Simulation summary

Al2O3 on (0001)-oriented Al0.25Ga0.75N, Ga atom (bonded to 3 N at 1.97 to 2.01 Å; 1.9 Å from the defect's centre; 5.9 Å into the Al0.25Ga0.75N from the interface at the Ga face (0001) of Al0.25Ga0.75N) at an N vacancy (charge 0; spin moment 1 μB; 6.1 Å into the Al0.25Ga0.75N from the interface at the N face (000-1) of Al0.25Ga0.75N) in a stack
functional: PBEsol ΔSCF on HSE06 geometries
remark: atoms' shifts narrowly missed their lab check; one small model of the interface; the glass has partly ordered
initial-state part of the Ga 2p shift (relative to the mean line inside the Al0.25Ga0.75N without the defect): 0.10 eV
final-state (screening) part of the Ga 2p shift (relative to the mean line inside the Al0.25Ga0.75N without the defect): -0.49 eV